DFT results

Task: estimate the r2SCAN+U result for sodium manganate (Na$_2$MnO$_4$) (Cmcm) (remark: the magnetic order is undecided).
Answer: net moment 0.14 μB/atom

Task: estimate the r2SCAN meta-GGA result for Mn$_3$Te$_4$ (Cmmm).
Answer: net moment 1.86 μB/atom

Task: estimate the r2SCAN+U result for Mg$_4$Ni$_2$RuO$_8$ (Pmmn) (remark: the magnetic order is undecided).
Answer: net moment 0.13 μB/atom

Q: What does r2SCAN meta-GGA give for ScTi$_3$N$_5$ (Cmc2$_1$)?
A: The net moment is 0.00 μB/atom.

Task: estimate the HSE06 hybrid DFT result for Ruddlesden–Popper Sr$_3$Fe$_2$O$_5$F$_2$.
Answer: net moment 0.00 μB/atom

Q: What does r2SCAN meta-GGA give for MnCo2Ir (P4/nmm)?
A: The net moment is 0.00 μB/atom.

Task: estimate the r2SCAN meta-GGA result for Al7C (P4/mmm).
Answer: net moment 0.00 μB/atom

Q: What does r2SCAN+rVV10 give for Mg$_2$SnMoSe$_6$ (P2$_1$/m)?
A: The net moment is 0.00 μB/atom.